1. F absorbed interstitially just under the (0001) surface of Ru, fluorine overlayer of 5.2 atoms/nm² (3 per cell), most loosely bound atom at its most stable interstitial site 2.15–4.3 Å deep, others left adsorbed: BEEF-vdW on rescaled rev-vdW-DF2 geometries (remark: the same calculation in rev-vdW-DF2 missed its lab check on pure metals; metastable, as a structure with a displaced host atom lies lower) energy relative to adsorbed F 6.15 eV
2. alpha-Al2O3 (R-3c), F on O's site next to N on O's site, charge -1, spin 1/2, about C1 symmetry, nucleus: O with 4 Al at 1.82 to 2.11 Å, 2.11 Å from the atom with the most spin: DD-PBE0 on HSE06 geometries (remark: this charge is never the stable one) Fermi contact hyperfine coupling a_iso of ¹⁷O -88.8 MHz, ¹⁷O anisotropic HFCC A_aniso (A∥ = A_iso + 2A_aniso) -5.63 MHz, quadrupolar coupling constant χ of oxygen-17 2.26 MHz, Voronoi spin population of the atom 0.050 electrons
3. tetragonal AlInP2 (P-4m2), Al-site Gd, μi = μi(pure element) for every species: HSE (remark: the guest's 4f shell is frozen; not checked against measurements) defect formation energy at mid-gap -0.35 eV, equilibrium charge state for a mid-gap Fermi level 0.00 e, defect formation energy at the valence band maximum (q = 0) -0.35 eV
4. gas-phase formation of WH3Br2 and BH2Br from WH2Br3 and BH3 via ligand exchange: ωB97X-D3(BJ) entropy of reaction at 298 K and 1 bar 11.3 J/(mol K), change in zero-point energy on reaction 2.2 kJ/mol
5. diamond cubic elemental silicon (Fd-3m), Sn-Se pair (Sn_Si–Se_Si), overall spin moment 0 μB when the defect charge is +2, 1 μB when it is +1: HISS (remark: other motions may carry the capture; such barriers missed their lab check, and real ones can be far lower) nonradiative electron capture barrier in the Marcus approximation, charge state +2 before capture 1.88 eV
6. unpassivated (110) face of rutile-structured SnO2, ordered monolayer of the phosphonic acid C12H24F3O3P (R-PO(OH)2 → RPO3H* + H*, R = 12,12,12-trifluorododecyl, H* on a surface anion), grafting density 4.66 molecules/nm², 2 per simulation cell: rev-vdW-DF2 (remark: this kind of calculation missed its lab check; sensitive to the slab's thickness; such tilts were far too large; not every molecule is bonded to the surface) average tail tilt angle from the surface normal 36 °
7. reaction Al(N(CH3)2)2Cl* → Al(N(CH3)2)Cl* + N(CH3)2* on Al/Cu-terminated η2-CuAl(001) (axes b < c < a): harmonic transition-state theory on r2SCAN+rVV10//rev-vdW-DF2 (remark: the same calculation in rev-vdW-DF2 missed its lab check on barriers; the barrier may be too low, as DFT didn't follow the whole path) log₁₀ of the forward rate constant kf (s⁻¹) at 200 °C 2.4, log₁₀ of the forward rate constant kf (s⁻¹) at 300 °C 4.4, log₁₀ of the forward rate constant kf (s⁻¹) at 400 °C 5.8, log10 of the reverse rate coefficient in s⁻¹ per surface site at 300 °C, for unit coverages of the reacting species 7.6, common logarithm of the reaction probability per molecule striking the surface from the gas at 300 °C 0.0
8. amorphous In-Ga-Zn oxide (In:Ga:Zn = 4:1:1), O atom (bonded to 4 In; 2.82 Å from the defect) at interstitial H (charge -1; as a hydroxyl; nearest metals Zn at 2.5 Å, In at 2.5 Å, In at 2.7 Å, In at 2.8 Å and In at 3.0 Å): LAK on r2SCAN geometries (remark: such values missed their lab check; a learned potential made the glass; metals trap two of the electrons, and in HSE06 such forms are almost never as stable as charge +1; includes a lasting rearrangement of the glass) ¹⁷O NMR quadrupolar coupling parameter C_Q 4.23 MHz
9. Si0.5Ge0.5(100)-(2×1):H (one H per dimer atom), etch step (*Ge)2(*SiH)Ge• + CHF3(g) → (*Ge)2(*SiH)GeF + CHF2(g) (the dangling bond taking F from CHF3), cell area 1.22 nm²: transition-state theory on r2SCAN+rVV10 (remark: this method missed its lab check on barriers; one random arrangement of the alloy; semilocal DFT tends to lower or remove radicals' barriers) log10 of the elementary-step rate per free surface site in s⁻¹ from the gas at p = 1 Torr and T = 25 °C -17.4, log10 of the elementary-step rate per free surface site in s⁻¹ from the gas at p = 1 Torr and T = 250 °C -8.5, log10 of the elementary-step rate per free surface site in s⁻¹ from the gas at p = 1 Torr and T = 600 °C -3.6, log10(k/s⁻¹) for barrier crossing from the adsorbed state at 25 °C -10.1, log10(k/s⁻¹) for barrier crossing from the adsorbed state at 250 °C -0.2
10. N_O substitutional defect near the Al2O3/Al0.25Ga0.75N(0001) interface, amorphous Al2O3 on Al0.25Ga0.75N(000-1) (N face), interface no. 2, 1.1 Å from the interface into the Al2O3, site with 3 Al nearest neighbours: HSE (remark: one site in one model; this method missed its lab check) thermodynamic charge transition level ε(+1/0) referenced to the Al0.25Ga0.75N valence band maximum 0.94 eV, EC − Et (+1/0, Al0.25Ga0.75N) 2.78 eV, E(+1/0) − EV, with EV of amorphous Al2O3 1.88 eV, EC − Et (+1/0, a-Al2O3) 3.56 eV, thermodynamic charge transition level ε(0/-1) referenced to the Al0.25Ga0.75N valence band maximum 2.15 eV, EC − Et (0/-1, Al0.25Ga0.75N) 1.56 eV
11. hydroxylated (001) surface of anatase TiO2 with 4.7 terminal OH groups per nm², N atom (bonded to 2 C and Hf; one of 2 alike) of intact adsorbed Hf(NMe2)4, surface concentration Γ = 0.78 nm⁻²: r2SCAN on r2SCAN+rVV10 geometries (remark: the real surface's full reconstruction is left out; at best metastable, as a reacted form is lower) ground-state q_Bader(N) -1.27 e, atoms-in-molecules (AIM) charge on N with the core vacancy present and its charge counted -1.19 e, ΔN_Bader of the adsorbate (core-hole state minus ground state, overestimates charge transfer) 0.24, peak-to-peak variation of the initial-state nitrogen 1s shift among like atoms 0.30 eV
12. IrCl(CO)3 adsorbed on Al/Ir-terminated IrAl(110) precovered with 3.9 C2H5 per nm², 1.02 nm² cell: r2SCAN+rVV10//rev-vdW-DF2 (remark: the same calculation in rev-vdW-DF2 missed its lab check on clean surfaces; an adsorbed state may be short-lived; it may split as it lands) weakening of adsorption relative to the clean surface (positive if weaker) 0.01 eV
13. CH3OH* on Br-precovered Mo(321), 6.3 Br nm⁻², supercell area of 1.11 nm²: rev-vdW-DF2 shortest O-Mo distance (adsorbate O, surface Mo) 2.31 Å, longest C–H bond in the adsorbed species 1.10 Å, intramolecular C–O bond length of the adsorbed species 1.46 Å, intramolecular O–H bond length of the adsorbed species 1.00 Å
14. Ir(111) (clean), band of the symmetric Mo-O stretch of O bonded to Ir and Mo (one mode per cell) at the reacting site before the step MoO2Cl* → MoO2* + Cl* (earlier: MoO2Cl2 dissociates at its bond to Cl), 1.0 nm² surface cell: rev-vdW-DF2 (remark: not checked against measurements) surface-normal component of the infrared intensity per cell 0.8 km/mol
15. amorphous indium tungsten zinc oxide (In:W:Zn = 3:1:2 in atomic ratio) with interstitial hydrogen, average over samples: r²SCAN (remark: a learned potential made the glass; the activation energy is too high, to judge by measurements on In-Ga-Zn oxides) percolation threshold energy for long-range hopping above the most stable site, charge state +1 1.26 eV
16. bixbyite diindium trioxide (Ia-3), vacancy-N pair (Va_In–N_O), charge +1, spin 1/2, on the In site with 6 O at a mean 2.19 Å, about C1 symmetry, nucleus: In with 5 O at 2.08 to 2.22 Å, 3.43 Å from the atom with the most spin: HSE (remark: this charge is never the stable one; the sign means little, as η is near 1) ¹¹⁵In nuclear quadrupole coupling constant 145 MHz, electric field gradient asymmetry parameter 0.93